Simulation summary

| crystal | symmetry | system | theory | remark | result |
|---|---|---|---|---|---|
| Ti2AgAu | Pmm2 | 1 + 1 superlattice | HISS | - | density of states N(E) averaged over approximately E_F ± 0.4 eV 0.509 states/eV per atom; spin polarization ratio near the Fermi energy -3.73 %; largest local spin magnetic moment μ_spin 1.373 Bohr magnetons |
| TbYCuInC | Pmm2 | 2/2 SL | HSE | - | density of states N(E) averaged over approximately E_F ± 0.4 eV 0.509 states/eV per atom; spin polarization ratio near the Fermi energy 3.13 %; largest local spin magnetic moment μ_spin 6.031 Bohr magnetons |
| LuGe (lutetium monogermanide) | Cmcm | - | DFT-LDA | - | density of states N(E) averaged over approximately E_F ± 0.4 eV 0.462 states/eV per atom |
| NbCuNi | Imma | 1 + 1 superlattice | r²SCAN | - | density of states N(E) averaged over approximately E_F ± 0.4 eV 1.314 states/eV per atom |
| Ru3AsP | P3m1 | 3/3 SL | rev-vdW-DF2 | - | density of states N(E) averaged over approximately E_F ± 0.4 eV 0.660 states/eV per atom |
| alpha-ditantalum carbide | P-3m1 | - | r²SCAN | - | density of states N(E) averaged over approximately E_F ± 0.4 eV 0.246 states/eV per atom; G_VRH 150.5 GPa; E_VRH 381.4 GPa; second-order elastic constant C11 495.6 GPa; second-order elastic constant C12 172.6 GPa; second-order elastic constant C13 147.9 GPa |
| WNiRh | Amm2 | 1/1 SL | MS-PBEl | - | density of states N(E) averaged over approximately E_F ± 0.4 eV 0.685 states/eV per atom |
| TaRh | Pmma | - | HSE | - | density of states N(E) averaged over approximately E_F ± 0.4 eV 0.633 states/eV per atom |
| TiNi2Pt2 | P2/m | 1/1 SL | r²SCAN | - | density of states N(E) averaged over approximately E_F ± 0.4 eV 1.006 states/eV per atom; spin polarization ratio near the Fermi energy -36.06 %; largest local spin magnetic moment μ_spin 0.918 Bohr magnetons |
| HfZr6In | P-6m2 | - | WC | - | density of states N(E) averaged over approximately E_F ± 0.4 eV 1.042 states/eV per atom |
| ZrRu2SiGe | Pmmn | 2/2 SL | r²SCAN | doubtful: the k-mesh, or the interpolation on it, may be too coarse | density of states N(E) averaged over approximately E_F ± 0.4 eV 0.412 states/eV per atom |
| Zr2Pd4ZnGa | P-3m1 | 1/1 SL | r²SCAN | - | density of states N(E) averaged over approximately E_F ± 0.4 eV 0.546 states/eV per atom |
| TaAs (tantalum monoarsenide) | Pnma | - | GGA-PBEsol | - | density of states N(E) averaged over approximately E_F ± 0.4 eV 0.382 states/eV per atom |
| NbTe2 (niobium(IV) telluride) | P-6m2 | - | HSE06+D3(BJ) | - | density of states N(E) averaged over approximately E_F ± 0.4 eV 0.660 states/eV per atom |
| Fe3Co3Pt2 | Pmm2 | 1/1 SL | r²SCAN | - | density of states N(E) averaged over approximately E_F ± 0.4 eV 0.829 states/eV per atom; spin polarization ratio near the Fermi energy -68.51 %; largest local spin magnetic moment μ_spin 2.938 Bohr magnetons |
| Zr2Cu2SiGeP2 | P-4m2 | 1/1 SL | WC | - | density of states N(E) averaged over approximately E_F ± 0.4 eV 0.191 states/eV per atom |